{"formula": "W-substituted R3m InGaZnO4 (Zn-site fraction 6.25%, dopant density 7.7×10²⁰ cm⁻³)", "case": "Ga and Zn ordered into distinct layers, ordered neutral dopants, lattice fixed at undoped-host r2SCAN values, 3m site", "xc": "DFT (r2SCAN)", "remark": "not checked against measurements", "average W nearest-neighbor distance [Å]": 2.002, "shortest W nearest-neighbor distance [Å]": 1.934, "largest first-shell W–neighbor separation [Å]": 2.192, "displacement of the W atom from its ideal lattice site [Å]": 0.12, "total magnetization per dopant atom [μ_B]": 2.03, "average bond length of the replaced host atom before doping [Å]": 1.987}